Calculated properties

According to ωB97M-V/SMD//B3LYP-D4, the aqueous cleavage of the Sn-O bond of Sn(CH3)2(OH)-OSn(OH)2CH3 (a cluster model of a tin-oxo resist) by HCl (3 further explicit waters, etchant at 1 mol/L, its parts already together, a path on which the metal first binds the new group) (remark: this method missed its lab check; includes the metal's uptake of water; the metal may hold too few waters; forms with a further bridge, which can be much lower, were left out) has an electronic energy of the reactant complex relative to the separated reactants of -117.4 kJ/mol, an electronic energy of the intermediate relative to the separated reactants (with the bond whole and a new group other than water on the metal) of -129.0 kJ/mol and an electronic energy of the product complex relative to the separated reactants of -109.5 kJ/mol.
According to HSE06 ΔSCF on r²SCAN geometries, the O atom (of those within 4 Å) whose 1s level changes most at an O vacancy (charge +2) in melt-quenched amorphous InGaZnO4 (quench rate 270 K/ps) (remark: not checked against measurements; a learned potential made the glass; some sites aren't minima in HSE06; some sites include a lasting rearrangement of the glass) has a scatter (1σ) of the core-level O 1s binding-energy shift (over 34 sites) of 0.58 eV.
According to transition-state theory with Eckart tunneling on CCSD(T)//ωB97X-D3(BJ), the gas-phase abstraction reaction of Cl atoms with Ta(CH3)3Cl2 to give Ta(CH2)(CH3)2Cl2 and HCl (remark: not checked against measurements; overstated, as the saddle lies below the reactants; its basis overbinds saddles with such heavy atoms, so the barrier is probably too low) has a log10 of the rate constant in cm³ molecule⁻¹ s⁻¹ (100 °C, high-pressure limit) of -10.1, a log10 of the rate constant in cm³ molecule⁻¹ s⁻¹ (200 °C, high-pressure limit) of -10.4, a log10 of the rate constant in cm³ molecule⁻¹ s⁻¹ (300 °C, high-pressure limit) of -10.5 and a log10 of the rate constant in cm³ molecule⁻¹ s⁻¹ (400 °C, high-pressure limit) of -10.6.
According to RPBE//rev-vdW-DF2, the reaction CH3OH* → CH3* + OH* on Ru(0001) precovered with 2.0 CH2CHCHCH2 per nm² (1.02 nm² cell) (remark: a structure isn't fully relaxed; a lower path, on which other bonds change too, may exist; it binds differently on the clean surface) has an energy of the transition state less that on the clean surface, both relative to the gas of -0.31 eV.
According to r²SCAN, an O atom (bonded to 1 In and 2 Ga; 2.98 Å from the defect) at interstitial H (charge -1; as H on metal; nearest metals Ga at 1.7 Å, In at 1.9 Å, Ga at 2.8 Å, Ga at 3.0 Å and Ga at 3.0 Å) in amorphous In-Ga-Zn oxide (In:Ga:Zn = 2:3:1) (remark: such values missed their lab check; a learned potential made the glass; usually not the lowest form at this charge; the sign means little, as η is near 1) has a quadrupole coupling C_Q of ¹⁷O of -3.41 MHz and a field-gradient asymmetry η of 0.96.
According to binary-encounter-Bethe (BEB) theory on G0W0 levels//ωB97X-D3(BJ), gaseous Ta(OMe)4 (name: tetramethoxotantalum) (remark: not checked against measurements) has an electron-impact ionization rate coefficient (Maxwellian electrons, kT = 2 eV) of 1e-15 m³/s, an electron-impact ionization rate coefficient (Maxwellian electrons, kT = 3 eV) of 6.2e-15 m³/s, an electron-impact ionization rate coefficient (Maxwellian electrons, kT = 5 eV) of 3.5e-14 m³/s and an electron-impact ionization rate coefficient (Maxwellian electrons, kT = 10 eV) of 1.7e-13 m³/s.
According to r²SCAN, As_Si at the Si core of the basal-plane 90° Shockley partial dislocation in silicon carbide [P63mc] (4H polytype, Burgers vector 1/3⟨1-100⟩, line along ⟨11-20⟩, glide plane (0001), core structure: glide set, with the single-period reconstruction, one defect per 12.3 Å of line) has a distance from As to its nearest atom (at the core, charge +1) of 1.92 Å, a Löwdin charge of As (at the core, charge +1) of 0.76 e, a distance of its best site from the core's centre (charge +1) of 1.3 Å and an excess Voronoi volume of its best site in the clean core (charge +1) of 13.2 %.
At the HSE level, a Si atom (bonded to 3 Si at 2.37 to 2.44 Å; 3.2 Å from the defect's centre; 0.8 Å into the Si from the interface) at an O vacancy with added H (charge -1; 2.1 Å into the amorphous Si4O5N2 from the interface) in a stack of Si4O5N2 film on the Si(001) substrate (remark: one small model of the interface) shows an intrinsic-atomic-orbital (IAO) charge of Si (ground state) of -0.32 e.
At the r²SCAN level, migration of B atoms along the symmetric Σ7 [-111] tilt grain boundary on the (321) plane in fcc Ir (remark: this method missed its lab check) shows a segregation energy from its most stable site in bulk Ir (negative if bound) of -1.63 eV.
According to transition-state theory on rev-vdW-DF2//r²SCAN+rVV10, the etch step (*O)2Si(OH)2 + H2O(g) → (*O)Si(OH)3 + *OH (H2O breaking the Si-O back bond, with a neighbouring group of the surface as the proton's relay; once the site has reacted with 1 H2O) on low quartz SiO2(10-10) with 7.6 vicinal silanols per square nanometre (in-plane cell area of 1.31 nm²) (remark: r2SCAN+rVV10 missed its lab check on barriers; a higher saddle may lie on the way) has a log10 of the rate of crossing the barrier in s⁻¹ (from the gas at 1 Torr, per free site, 25 °C) of -13.0, a log10 of the rate of crossing the barrier in s⁻¹ (from the gas at 1 Torr, per free site, 250 °C) of -7.1, a log10 of the rate of crossing the barrier in s⁻¹ (from the gas at 1 Torr, per free site, 600 °C) of -3.8, a log10 of the rate constant of crossing the barrier in s⁻¹ (from the adsorbed state, 25 °C) of -11.9, a log10 of the rate constant of crossing the barrier in s⁻¹ (from the adsorbed state, 250 °C) of -1.9 and a log10 of the rate constant of crossing the barrier in s⁻¹ (from the adsorbed state, 600 °C) of 3.4.
At the transition-state theory on RPBE with r²SCAN+rVV10's prefactor level, an isolated Zr adatom at the A-type step (square microfacet) of Re(0001) (remark: the same calculation in r2SCAN+rVV10 missed its lab check on barriers; the prefactor is assumed, and may be tenfold off) shows a rate per path of descending the step by exchange (25 °C) of 0.088 s⁻¹, a rate per path of descending the step by exchange (100 °C) of 43 s⁻¹, a rate per path of descending the step by exchange (250 °C) of 49000 s⁻¹ and a rate per path of descending the step by exchange (400 °C) of 2.4e+06 s⁻¹.
At the optB88-vdW on rev-vdW-DF2 geometries level, an ordered monolayer of the phosphonic acid C18H39O3P (R-PO(OH)2 → RPO3H* + ½ H2, R = octadecyl) on bare Al(111) (3.63 molecules per nm², 1 per cell) (remark: not checked against measurements; a thicker slab binds a little more weakly) shows a reaction energy per molecule (from the uncoated surface and the gas, negative if favourable) of -4.75 eV.
According to optB88-vdW on rev-vdW-DF2 geometries, an ordered monolayer of the carboxylic acid C7H5F9O2 (R-COOH → RCOO* + ½ H2, R = 1H,1H,2H,2H-perfluorohexyl) on bare Co(0001) substrate (grafting density 2.72 molecules/nm², 1 per simulation cell) (remark: not checked against measurements; noisy by about 0.05 eV) has a work function of the uncoated surface of 5.23 eV.
According to harmonic transition-state theory on optB88-vdW//rev-vdW-DF2, the reaction SiH2I2* → SiH2I* + I* on Si-terminated MnP-type RhSi(011) (axes b < a < c) precovered with 12.6 Si per nm² (1.58 nm² cell) (remark: the same calculation in rev-vdW-DF2 missed its lab check on clean surfaces' barriers; the search may have missed a lower arrangement of the layer) has a log10 of the forward rate constant in s⁻¹ (200 °C) of 9.3, a log10 of the forward rate constant in s⁻¹ (300 °C) of 9.8, a log10 of the forward rate constant in s⁻¹ (400 °C) of 10.2, a log10 of the backward rate constant in s⁻¹ (300 °C, per site at unit coverages) of 1.3 and a log10 of the reaction probability per collision from the gas (300 °C) of -0.8.
According to r²SCAN, an ordered alloy with Ta substituting for 1 of 16 W atoms in tungsten [Im-3m] (W15Ta cell in Pm-3m, no net charge, uniaxial-stress tension in [100], other stress components zero) has a true tensile stress (at 1% tensile strain) of 4.46 GPa, a true tensile stress (at 2.5% tensile strain) of 10.5 GPa, a true tensile stress (at 5% tensile strain) of 18.6 GPa, a true tensile stress (at 7.5% tensile strain) of 24.9 GPa, a true tensile stress (at 10% tensile strain) of 29.2 GPa and a true tensile stress (at 12.5% tensile strain) of 31.3 GPa.
According to LAK on r²SCAN geometries, an H atom (neighbours Zn at 1.91 Å (which has 4 O), In at 2.01 Å (6 O), Zn at 2.06 Å (4 O); nearest O at 2.59 and 2.62 Å) at interstitial H (charge -1; as H on metal; nearest metals Zn at 1.9 Å, In at 2.0 Å, Zn at 2.1 Å, Zn at 2.8 Å and In at 3.3 Å) in a-In-Zn-O (cation ratio In:Zn = 2:1) (remark: such values missed their lab check, which had only other elements; a learned potential made the glass; usually not the lowest form at this charge) has a quadrupole coupling C_Q of ²H of 0.020 MHz and a field-gradient asymmetry η of 0.68.